DFT results

Crystal & Symmetry & System & Method & Remark & Result \\
\hline
Al$_3$Ga$_3$ScN$_7$ & Cm, No. 8 & - & DD-RSH-CAM & - & computed largest eigenvalue gap in the neighborhood of the Fermi level 4.618 eV; computed energy gap between occupied and unoccupied states 4.618 eV \\
AlCoMn$_2$ & F-43m, No. 216 & gallium dopant on a manganese site (next to 4 Co and 4 Mn), site fraction 1/16 & r2SCAN & - & M$_{tot}$ per cell 60 Bohr magnetons; maximum site-projected spin moment 3.636 Bohr magnetons \\
NbW3Ni4Ge4 & Pm & - & HSE06 & - & V/N 13.5 Å³ per atom \\
InCuHfSe3 & P21/m & - & r2SCAN & - & formation energy -0.93 eV per atom \\
Ir$_5$MnMg$_2$B$_2$ & P4/mbm, No. 127 & neutral antisite iridium on the manganese sublattice, cell size N$_{atoms}$ = 40 & optB88-vdW & not the ground state & density of states N(E) averaged over approximately E$_F$ ± 0.4 eV 0.409 states/eV per atom; degree of spin polarisation around E$_F$ 32.93 %; M$_{tot}$ per cell 7.675 Bohr magnetons; maximum site-projected spin moment 2.874 Bohr magnetons \\
Ti2FeIr & Fm-3m & (110) surface, 6.4 Å film & PBEsol & - & E$_{surf}$ 2.43 J m⁻² \\
Rh$_2$Cr & I4$_1$/amd, No. 141 & (001) surface plane, 11.3 Å thick film & PBEsol & - & mean nearest-neighbour distance 2.598 Å; extent of the slab's atomic coordinates along the surface normal 9.413 Å; closest atom–atom distance 2.583 Å \\
Bi$_2$O$_2$Se (bismuth oxyselenide) & I4/mmm, No. 139 & rhenium dopant on a bismuth site, site fraction 1/18 & TM & doubtful & computed largest eigenvalue gap in the neighborhood of the Fermi level 0.280 eV \\
CdCa$_2$O$_3$ & P-3m1, No. 164 & chlorine dopant on an oxygen site (next to 3 Ca and 3 Cd), site fraction 1/12 & mTASK & doubtful: the moment doesn't fit the electron count, so bands are partly filled on this k-mesh & R(589 nm) 6.500 %; real refractive index (589 nm) 1.665; extinction coefficient k at 589 nm 0.142; real refractive index (193 nm) 2.032; extinction coefficient k at 193 nm 0.353 \\
Pd$_6$CaAs$_4$ & P-6m2, No. 187 & neutral palladium vacancy (11-fold site), cell size N$_{atoms}$ = 33 & r2SCAN & - & density of states N(E) averaged over approximately E$_F$ ± 0.4 eV 0.498 states/eV per atom \\
SnLa$_2$MgO$_6$ & R-3, No. 148 & - & MACE-MPA-0 (machine-learned potential) & - & V/N 13.1 Å³ per atom \\
HfGeO4 & P-421m & (100) surface, 6.9 Å film & HISS & - & computed E$_{gap}$ 5.96 eV \\